Calculated properties

Calculations on a shorted FeCAP made of (001)-oriented Pca21 Hf0.5Zr0.5O2 and Ru(0001) electrodes (8 cation planes thick, ordered alloy, hcp Ru strained to fit the film, abrupt single-domain model, polarization counted from cubic fluorite, polarized from bottom to top, with one O moved from the film's outermost layer into the electrode at the bottom interface, one per 79 Å², neutral cell, planes counted from the interface that the polarization points away from) with r2SCAN+rVV10 (remark: not checked against measurements; the electrode is strained by up to 5.9%) yield an average cation Bader charge in cation layer 7 of 2.67 e and an average cation Bader charge in cation layer 8 of 2.42 e. With r2SCAN+rVV10, we obtain for a tetragonal KNbO3(001) thin film (space group P4mm) with iron (001) top and bottom electrodes shorted together (17 cation planes terminated by NbO2, bcc Fe strained to the film's in-plane lattice, abrupt single-domain, planes counted from the interface the polarization points away from) (remark: not checked against measurements) an average cation Bader charge in cation layer 7 of 2.87 e, an average cation Bader charge in cation layer 8 of 0.83 e, an average cation Bader charge in cation layer 9 of 2.87 e, an average cation Bader charge in cation layer 10 of 0.83 e, an average cation Bader charge in cation layer 11 of 2.87 e and an average cation Bader charge in cation layer 12 of 0.83 e. With r2SCAN+rVV10, we obtain for a shorted capacitor of wurtzite Al0.67Sc0.33N (0001) between Mo(110) electrodes (8 cation planes thick, ordered alloy with zigzag chains of the rarer cation, bcc Mo strained to fit the film, abrupt single-domain model, with Sc in place of all the outermost cations at its top interface, polarized away from the top interface, planes counted from the interface that the polarization points away from) (remark: not checked against measurements) an average cation Bader charge in cation layer 7 of 2.22 e and an average cation Bader charge in cation layer 8 of 2.01 e. Calculations on the short-circuited TaC(111)/Pca2_1-Hf0.5Zr0.5O2(001)/TaC(111) heterostructure with each electrode terminated by its Ta plane (8 cation planes thick, ordered alloy, rock-salt TaC strained to fit the film, abrupt single-domain model, polarization counted from cubic fluorite, polarized from bottom to top, with one O moved from the film's outermost layer into the electrode at the top interface, one per 79 Å², neutral cell, planes counted from the interface that the polarization points away from) with r2SCAN+rVV10 (remark: not checked against measurements; an electrode reconstructed; the defect may be spread over several sites) yield an average cation Bader charge in cation layer 7 of 2.66 e and an average cation Bader charge in cation layer 8 of 2.17 e. With r2SCAN+rVV10, we obtain for the short-circuited HfN(111)/Pca2_1-HfO2(001)/HfN(111) heterostructure with each electrode terminated by its N plane (thickness 8 cation planes, NaCl-type HfN strained to the film, abrupt single-domain model, cubic fluorite as the polarization reference, plane index starting at the interface that P points away from) (remark: not checked against measurements; the electrode is strained by up to 5.8%; an electrode reconstructed) an average cation Bader charge in cation layer 7 of 2.64 e and an average cation Bader charge in cation layer 8 of 2.53 e. Calculations on WZ Al0.86Sc0.14N(0001) between (0001)-oriented cobalt plates with no voltage across them (8 cation planes thick, ordered alloy with zigzag chains of the rarer cation, hcp Co strained to fit the film, abrupt single-domain model, planes counted from the interface that the polarization points away from) with r2SCAN+rVV10 (remark: not checked against measurements; an electrode reconstructed) yield an average cation Bader charge in cation layer 7 of 2.33 e and an average cation Bader charge in cation layer 8 of 2.21 e. With r2SCAN+rVV10, we obtain for a shorted capacitor of polar (Pca21) Hf0.5Zr0.5O2 (001) between Si-ended CoSi2(001) electrodes (8 cation planes thick, ordered alloy, fluorite-type CoSi2 strained to fit the film, abrupt single-domain model, polarization counted from cubic fluorite, with 1/2 O removed and 1/2 F added for each outermost cation at its top interface, polarized toward the top interface, planes counted from the interface that the polarization points away from) (remark: not checked against measurements; the electrode is strained by up to 5.1%) an average cation Bader charge in cation layer 7 of 2.67 e and an average cation Bader charge in cation layer 8 of 2.31 e. With r2SCAN+rVV10, we obtain for a wurtzite Al0.67Sc0.33N(0001) capacitor with short-circuited Pt(111) electrodes (8 cation planes thick, ordered alloy with zigzag chains of the rarer cation, fcc Pt strained to fit the film, abrupt single-domain model, polarized from bottom to top, with one added N atom in the layer of cation plane 2 from the bottom, one per 55 Å², neutral cell, planes counted from the interface that the polarization points away from) (remark: not checked against measurements) an average cation Bader charge in cation layer 7 of 2.23 e and an average cation Bader charge in cation layer 8 of 2.19 e. Calculations on a shorted FeCAP made of (001)-oriented Pca21 Hf0.5Zr0.5O2 and Mo(110) electrodes (8 cation planes thick, ordered alloy, bcc Mo strained to fit the film, abrupt single-domain model, polarization counted from cubic fluorite, with W in place of the metal of the electrode's first plane at its top interface, polarized away from the top interface, planes counted from the interface that the polarization points away from) with r2SCAN+rVV10 (remark: not checked against measurements) yield an average cation Bader charge in cation layer 7 of 2.66 e and an average cation Bader charge in cation layer 8 of 2.27 e. With r2SCAN+rVV10, we obtain for a shorted FeCAP made of (001)-oriented Pca21 ZrO2 and Pt(110) electrodes (8 cation planes thick, fcc Pt strained to fit the film, abrupt single-domain model, polarization counted from cubic fluorite, polarized from bottom to top, with one O moved from the film's outermost layer into the electrode at the bottom interface, one per 80 Å², neutral cell, planes counted from the interface that the polarization points away from) (remark: not checked against measurements; the electrode is strained by up to 5.3%; an electrode reconstructed; the defect may be spread over several sites) an average cation Bader charge in cation layer 7 of 2.68 e and an average cation Bader charge in cation layer 8 of 2.51 e. Calculations on the WSi2(110)/wz-AlN(0001)/WSi2(110) stack in short circuit (8 cation planes thick, tetragonal WSi2 strained to fit the film, abrupt single-domain model, polarized from bottom to top, with one N moved from the film's outermost layer into the electrode at the bottom interface, one per 75 Å², neutral cell, planes counted from the interface that the polarization points away from) with r2SCAN+rVV10 (remark: not checked against measurements; an electrode reconstructed) yield an average cation Bader charge in cation layer 7 of 2.40 e and an average cation Bader charge in cation layer 8 of 2.27 e. Calculations on a shorted capacitor of polar (Pca21) ZrO2 (001) between W(110) electrodes (8 cation planes thick, bcc W strained to fit the film, abrupt single-domain model, polarization counted from cubic fluorite, polarized from bottom to top, with one O moved from the film's outermost layer into the electrode at the top interface, one per 80 Å², neutral cell, planes counted from the interface that the polarization points away from) with r2SCAN+rVV10 (remark: not checked against measurements) yield an average cation Bader charge in cation layer 7 of 2.67 e and an average cation Bader charge in cation layer 8 of 2.22 e. Calculations on a wurtzite AlN(0001) capacitor with short-circuited Pt(111) electrodes (8 cation planes thick, fcc Pt strained to fit the film, single domain, with 1/3 F added for each outermost cation at its top interface, polarized away from the top interface, planes counted from the interface that the polarization points away from) with r2SCAN+rVV10 (remark: not checked against measurements; an interface reacted) yield an average cation Bader charge in cation layer 7 of 2.40 e and an average cation Bader charge in cation layer 8 of 2.36 e. With r2SCAN+rVV10, we obtain for a shorted capacitor of wurtzite Al0.67Sc0.33N (0001) on Al(111) and under Ru(0001) (8 cation planes thick, ordered alloy with zigzag chains of the rarer cation, fcc Al and hcp Ru strained to fit the film, abrupt single-domain model, polarized away from the top interface, planes counted from the interface that the polarization points away from) (remark: not checked against measurements) an average cation Bader charge in cation layer 7 of 2.23 e and an average cation Bader charge in cation layer 8 of 2.06 e. With r2SCAN+rVV10, we obtain for a shorted capacitor of tetragonal (P4mm) BaTiO3 (001) on SrO-ended SrRuO3(001) and under SrO-ended SrMoO3(001) (17 cation planes thick, ending in TiO2, cubic perovskite SrRuO3 and cubic perovskite SrMoO3 strained to fit the film, abrupt single-domain model, polarized away from the top interface, planes counted from the interface that the polarization points away from) (remark: not checked against measurements) an average cation Bader charge in cation layer 7 of 2.29 e, an average cation Bader charge in cation layer 8 of 1.56 e, an average cation Bader charge in cation layer 9 of 2.29 e, an average cation Bader charge in cation layer 10 of 1.56 e, an average cation Bader charge in cation layer 11 of 2.29 e and an average cation Bader charge in cation layer 12 of 1.56 e.